r2SCAN run on diamond (carbon), C interstitial adjacent to a Sn substitutional, charge -2, Cs symmetry, local vibrational mode: the 3rd highest of 6 found about its light atoms, mostly of atoms other than the defect's C (remark: the defect has a further local mode, which wasn't calculated) finished: isotope shift of the harmonic wavenumber (¹³C in place of ¹²C at a C 1.38 Å from the defect's C) = -25.2 cm-1
PBEsol ΔSCF on HSE06 geometries run on amorphous InGaZnO₄ capped with amorphous Al₂O₃, O atom (bonded to 1 Zn at 1.94 Å and 3 In at 2.13 to 2.21 Å; 3.2 Å from the defect's centre; 3.0 Å into the amorphous InGaZnO4 from the interface) at an O vacancy with added N (charge -1; 0.1 Å into the amorphous InGaZnO4 from the interface) in a stack (remark: atoms' shifts narrowly missed their lab check; one small model of the interface; includes a wider rearrangement of the stack) finished: core-level O 1s binding-energy shift (relative to the same atom without the defect) = -0.19 eV, initial-state part of the O 1s shift (relative to the same atom without the defect) = -0.15 eV, final-state (screening) part of the O 1s shift (relative to the same atom without the defect) = -0.04 eV
HSE06 at r2SCAN's lattice run on zinc-blende GaSb (F-43m), Be on Ga's site next to Te on Sb's site, charge 0, C3v symmetry, local vibrational mode: the highest of 2, 2-fold degenerate finished: harmonic wavenumber (64-site cell, one k-point) = 460 cm-1
HSE06-D3(BJ) on r2SCAN+rVV10 geometries run on a bilayer of HfSSe (Se-Hf-S from the bottom) on HfSe2 in AbC BcA stacking, sites lettered from the bottom, anions in capitals, strained to a common lattice (remark: not checked against measurements) finished: electrostatic potential step (vacuum above minus below) = 61.7 mV
DD-r2SCAN run on 4H-SiC (P63mc), Ru on Si's site, on the hexagonal site of Si, net spin 1 μB at charge +1 and 0 μB at charge 0 (remark: such values missed their lab check) finished: relaxation energy (charge +1, from the geometry of charge 0) = 0.24 eV, Huang Rhys factor (charge +1, from the geometry of charge 0) = 2.9, effective phonon energy (charge +1, along the +1/0 configuration coordinate) = 71 meV, relaxation energy (charge 0, from the geometry of charge +1) = 0.24 eV, Huang Rhys factor (charge 0, from the geometry of charge +1) = 2.9, effective phonon energy (charge 0, along the +1/0 configuration coordinate) = 72 meV
r2SCAN run on TiSi2 (P6222), (0001) surface, C40 structure, 19.7 Å slab, relaxed in the 1×1 cell, cut between atomic planes 2.19 Å apart, with Ti and Si outermost on both sides finished: work function = 3.75 eV [measured: TiSi2 (Fddd): work function 4 eV (approximate mid-value of reported values)]
r2SCAN run on amorphous In-Zn-O with In:Zn = 2:1, In atom (with a share of the trapped electrons; neighbours O at 2.09, 2.15, 2.21 and 2.34 Å; nearest metal Zn at 2.93 Å; 2.01 Å from the defect) at an O vacancy (charge 0; the missing O was bonded to 4 In; nearest metals In at 2.0 Å, In at 2.0 Å, In at 2.5 Å, In at 2.6 Å and In at 3.3 Å) (remark: not checked against measurements; a learned potential made the glass; it may ionize in a larger cell; includes a lasting rearrangement of the glass; with the core hole its sign may differ) finished: initial-state In 1s binding-energy shift (relative to its element's mean in the defect-free film) = 0.31 eV, initial-state In 1s binding-energy shift (relative to the same atom without the defect) = 1.07 eV
rev-vdW-DF2 run on β-Si3N4(0001) with 6.0 NH2 and 6.0 NH per nm², band of the Si-N stretch of NH2 bonded to Si (3 modes per cell) at the reacting site before the step N-H* + Si(nPr)(OMe)3 → N-Si(nPr)(OMe)2* + MeOH, 1.5 nm² cell (remark: not checked against measurements) finished: infrared intensity (per cell, field normal to the surface) = 62 km/mol
optB88-vdW on rev-vdW-DF2 geometries run on bare TiN(100) surface, ordered monolayer of the carboxylic acid C13H23F3O2 (R-COOH → RCOO* + ½ H2, R = 12,12,12-trifluorododecyl), coverage 4.48 molecules nm⁻², 2 per surface cell (remark: this kind of calculation missed its lab check; such changes were mostly too negative; noisy by about 0.05 eV) finished: change in work function on coating = 1.63 eV
ωB97M-V//ωB97X-D3(BJ) run on the gas-phase dissociation PtMe3(NH2)⁺ → PtMe3 + NH2⁺ (remark: not checked against measurements) finished: dissociation energy at 0 K = 6.01 eV
harmonic transition-state theory on RPBE//rev-vdW-DF2 run on AlH(CH₃)₂* → Al(CH₃)₂* + H* on Al/Co-terminated CoAl(110) with 3.3 preadsorbed CH₂CHCH₂ per nm², 0.91 nm² surface supercell finished: log10 of the forward rate constant in s⁻¹ (200 °C) = 11.4, log10 of the forward rate constant in s⁻¹ (300 °C) = 11.7, log10 of the forward rate constant in s⁻¹ (400 °C) = 11.9, log10 of the backward rate constant in s⁻¹ (300 °C, per site at unit coverages) = 7.8, log10 of the reaction probability per collision from the gas (300 °C, if the layer doesn't block it) = 0.0
rev-vdW-DF2 run on Al-terminated RuAl(100) with 5.6 I per nm² preadsorbed plus a further adsorbed I atom, 1.07 nm² surface supercell finished: shortest bond from adsorbate I to surface Al = 2.62 Å
r2SCAN on HSE06 geometries run on monoclinic zirconium oxide (P2₁/c, #14), N incorporated on the O sublattice adjacent to Ga incorporated on the Zr sublattice, charge +1, spin 1/2, on the O site with 3 Zr at a mean 2.09 Å, about C1 symmetry, nucleus: O with 3 Zr at 2.11 to 2.22 Å, 2.73 Å from the atom with the most spin (remark: this charge is never the stable one; in a test radical the isotropic part was over 25% off the all-electron value) finished: isotropic ¹⁷O hyperfine coupling a = -6.70 MHz, axial ¹⁷O hyperfine coupling b (A∥ = a + 2b) = -4.34 MHz
r2SCAN+rVV10 run on α-cristobalite SiO₂(101) with a single-silanol density of 4.9 nm⁻², reaction O-H* + AsCl3 → O-AsCl2* + HCl (first ligand exchange), 1.63 nm² surface cell (remark: this method missed its lab check on barriers) finished: activation barrier (from the adsorbed state) = 0.87 eV, transition-state energy (relative to the separated reactants) = 0.30 eV, reverse barrier (from the adsorbed products) = 0.46 eV, overall barrier (largest rise from any state to a later one, desorption included) = 0.87 eV
r2SCAN run on copper (Fm-3m, #225), ordered Nb-for-Cu substitution (1 per 16 Cu sites), Cu₁₅Nb cell with Im-3m symmetry, no net charge (remark: good to about 1 Å³) finished: volume change per Nb atom (from the pure host) = 8.3 Å³
ωB97M-V//ωB97X-D3(BJ) run on gas-phase reaction CoCp(CO)2 + Si(OCH3)(OSiH3)3 → Co(CH3O)(CO)2 + Si(OSiH3)3(cyclo[CHCHCHCHCH]), second reactant: a molecular model of a methoxy group; surface modeled: silica (remark: not checked against measurements) finished: transition-state enthalpy at 298 K (relative to the separated reactants, singlet path, step 1 of 2) = 180.6 kJ/mol
HSE06 run on baddeleyite-type hafnium dioxide, interstitial Li atom adjacent to La incorporated on the Hf sublattice, charge +2, spin 1, about C1 symmetry, nucleus: Hf with 7 O at 2.01 to 2.38 Å and 1 Li at 2.78 Å, 3.96 Å from the atom with the most spin (remark: the isotropic part lacks core polarization) finished: principal ¹⁷⁷Hf hyperfine value (smallest in size) = -12.1 MHz, principal ¹⁷⁷Hf hyperfine value (middle in size) = -13.1 MHz, principal ¹⁷⁷Hf hyperfine value (largest in size) = -14.1 MHz
r2SCAN run on amorphous In-Ga-O with In:Ga = 3:1, O atom (bonded to 1 In and 2 Ga; 2.91 Å from the defect) at an O vacancy (charge +2; the missing O was bonded to 3 In and 1 Ga; nearest metals In at 2.1 Å, Ga at 2.4 Å, In at 2.5 Å, In at 2.7 Å and Ga at 3.3 Å) (remark: such values missed their lab check; a learned potential made the glass; the sign means little, as η is near 1) finished: quadrupole coupling C_Q of ¹⁷O = 4.55 MHz, field-gradient asymmetry η = 0.96
r2SCAN+rVV10 run on substrate-free ZrO₂ film 6 cation layers thick, cut parallel to the (101) plane of the tetragonal P42/nmc crystal, indices based on a 3.6 × 3.6 × 5.2 Å cell, adsorbate-free, 1 Ce on the Zr sublattice per 45 Å² cell, dopants at surface cation sites (remark: not checked against measurements) finished: mean effective coordination number of Ce = 6.5, mean bond length of Ce = 2.312 Å, mean Bader charge of Ce = 2.39 e, mean change in the bond vectors far from the dopants = 0.02 Å
r2SCAN+rVV10 on rev-vdW-DF2 geometries run on bare Co(0001), ordered monolayer of the phosphonic acid C6H6F9O3P (R-PO(OH)2 → RPO3H* + ½ H2, R = 1H,1H,2H,2H-perfluorohexyl), 3.81 molecules per nm², 2 per cell (remark: not checked against measurements) finished: reaction energy per molecule (from the uncoated surface and the gas, negative if favourable) = -2.42 eV, work function of the uncoated surface = 5.12 eV
r2SCAN run on Ta2N (P-31m), Zn migration by the vacancy mechanism, on Ta's site, paired with a vacancy of Ta, rich limits set by the pure elements or spontaneous vacancies, ignoring other compounds (remark: this method missed its lab check; diffusion in real samples may be far faster) finished: activation energy of diffusion with equilibrium vacancies (Ta-rich) = 5.93 eV, activation energy of diffusion with equilibrium vacancies (N-rich) = 4.39 eV
ωB97M-V/SMD//B3LYP-D4 run on the aqueous cleavage of the In-P bond of In(OH)2(H2O)-PH2 (a cluster model of InP) by OH⁻, 2 further explicit waters, etchant at 1 mol/L, hydrolysis (remark: this method missed its lab check; the change with temperature is unreliable; the metal has fewer neighbors than in many solids, so may react far more easily than its film; the metal may hold too few waters; ωB97M-V's barriers on metals are below measured ones) finished: Gibbs energy barrier at 80 °C (largest rise from the reactants or any minimum reached first) = 103.4 kJ/mol, log10 of the Eyring rate per bond in s⁻¹ (80 °C, 1 mol/L of etchant) = -2.4
rev-vdW-DF2 run on reaction CH₃CHCH₂* → CH₂CHCH₂* + H* on Si-terminated IrSi(011) (axes b < a < c) precovered with 15.3 Si per nm², 1.57 nm² surface supercell (remark: this method missed its lab check on clean surfaces' barriers; the barrier may be too high, as the path starts above the reactants' lowest state; the layer is metastable) finished: energy of the transition state relative to the gas-phase reactant = -0.16 eV, energy of the transition state less that on the clean surface, both relative to the gas = 0.33 eV
LAK on r2SCAN geometries run on a-InGaZnO (In:Ga:Zn = 1:4:1), O atom (bonded to 1 In and 2 Ga at 1.82 to 2.21 Å), melt-quench model no. 8, without defects (remark: such values missed their lab check; a learned potential made the glass) finished: quadrupole coupling C_Q of ¹⁷O = 4.62 MHz
r2SCAN+rVV10 run on shorted FeCAP made of (111)-oriented Pca21 HfO₂ and Ru(0001) electrodes, 6 cation planes thick, hcp Ru strained to fit the film, abrupt single-domain model, polarization counted from cubic fluorite, with 1/2 O added and 1/2 H added for each outermost cation at its top interface, polarized toward the top interface, at the interface that the polarization points away from (remark: not checked against measurements) finished: distance from the film's outermost cations to the electrode's first plane = 2.90 Å, buckling of the electrode's first plane = 0.15 Å, Bader charge of the nearer half of the electrode = 1.29 e/nm², mean Bader charge of the film's outermost O = -1.24 e, greatest height of the film's O beyond its outermost cations = 0.98 Å
RPBE//rev-vdW-DF2 run on SiH₃Cl* → SiH₃* + Cl* step on Si-terminated CoSi₂(111) at a CH₂CHCH₂ precoverage of 6.3 nm⁻², 1.12 nm² surface supercell (remark: not checked against measurements; the surface itself rearranges; the layer rearranges into a higher form than its reference, and a lower one may exist; the search may have missed a lower arrangement of the layer) finished: reaction energy (each species adsorbed separately) = 0.81 eV
r2SCAN run on rock salt ZnO with Li on 8.33% of the cation sites and Sc on 8.33% of the cation sites, stress-free, one quasi-random Zn40Li4Sc4O48 cell (remark: not checked against measurements) finished: lattice constant a = 4.274 Å
r2SCAN-D4//ωB97X-D3(BJ) run on protolytic elimination of CH₄ from Ta(CH₃O)₂(CH₃)Cl₂ + CH₃OH to form Ta(CH₃O)₃Cl₂ in the gas phase (remark: the same calculation in ωB97M-V missed its lab check on activation energies) finished: activation enthalpy at 298 K (from separated reactants, singlet path) = -9.2 kJ/mol
r2SCAN on r2SCAN+rVV10 geometries run on bare Ni(111), O atom (in ClMoO2; bonded to Mo, and to Ni of the surface; one of 2 alike) of the adsorbed product of the step MoO2Cl2 → MoO2Cl* + Cl*, coverage 1.20 per nm² (remark: the product may have lower forms) finished: Bader charge of O (ground state) = -0.89 e, Bader charge of O (with the core hole, counting its charge) = -0.64 e, adsorbate's gain of Bader electrons with the core hole (which overstates the charge transfer) = 0.86
transition-state theory on RPBE//r2SCAN+rVV10 run on otherwise adsorbate-free InN(10-10) surface, reaction Ga(CH3)2* + H* → GaCH3* + CH4(g) (elimination from an adsorbed fragment; the group's CH3 leaves with the other site's H) at two bonded surface atoms (In-H and N-Ga(CH3)2), surface cell area 1.61 nm² (remark: not checked against measurements; a carrier lies partly on the slab's underside; the surface rearranged as it relaxed) finished: log10 of the rate constant of crossing the barrier in s⁻¹ (400 °C) = 1.0, log10 of the rate constant of crossing the barrier in s⁻¹ (550 °C) = 3.2, log10 of the rate constant of crossing the barrier in s⁻¹ (700 °C) = 4.7
rev-vdW-DF2 run on cyclo[C(CH₃)(SiI₂)CHCHCHCH]* → (MeCp)* + SiI₂* on the Si-terminated ZrSi₂(021) surface (axes c < a < b) finished: C-Si distance in the transition state (breaking bond) = 2.55 Å, magnitude of the transition state's imaginary frequency (rigid slab) = 145 cm-1, net Bader charge on the adsorbate in the transition state = -0.99 e, zero-point correction to the forward barrier = -0.07 eV
r2SCAN run on amorphous In2O3, In atom (bonded to 5 O; 3.57 Å from the defect) at two interstitial H from a split H2 (charge 0; as one H on metal and a hydroxyl; the metals nearest to either H are In at 1.7 Å, In at 2.7 Å, In at 2.8 Å, In at 2.9 Å and In at 3.2 Å) (remark: not checked against measurements; a learned potential made the glass; includes a lasting rearrangement of the glass; with the core hole its sign may differ) finished: initial-state In 1s binding-energy shift (relative to its element's mean in the defect-free film) = -0.01 eV, initial-state In 1s binding-energy shift (relative to the same atom without the defect) = 0.10 eV